Computed values

crystal, space group, case, theory, remark, result
K₂ZrGe₂O₇, C2/c, -, r²SCAN with HSE06 band edges, -, n-type pinning energy below the conduction band minimum 0.99 eV
ordered CaIn₀.₅Ga₀.₅N, P4mm, "(1 0 0) facet, outermost layer a half layer of CaGaN, subsurface CaInN", r²SCAN, -, mean of the two principal surface stresses (tension positive) 0.4 N/m
Zr₀.₅Hf₀.₅O₂, P2₁/c, random mixed crystal, r²SCAN, -, ΔH_f -3.77 eV atom⁻¹
Na₂HfSi₂O₇, P-1, "Mg replacing Na, most favourable growth environment for this defect, position 2i, (x, y, z) = (0.26, 0.15, 0.51)", r²SCAN with HSE06 band edges, further charges may be stable, defect formation energy at the valence band maximum (q = +1) -3.00 eV; defect formation energy at the valence band maximum (q = -1) 9.73 eV
MoSe1.857O0.143, R3m, random alloy, HSE06, -, calculated E_gap 1.47 eV
V₄GaC₃, P6₃/mmc, "(0001) facet, outermost layer Ga, subsurface V", r²SCAN, -, workfunction 4.35 eV
Ti4VRh3, I4/mmm, "(001) surface, ending in half a plane of Rh over 2 Ti", r²SCAN, -, mean of the two principal surface stresses (tension positive) 2.2 N/m
AgHg₂BS₄, Pmn2₁, "(0 1 0) facet, outermost layer S, subsurface Ag, from the bulk band edges", HSE06, -, VBM depth below vacuum 6.68 eV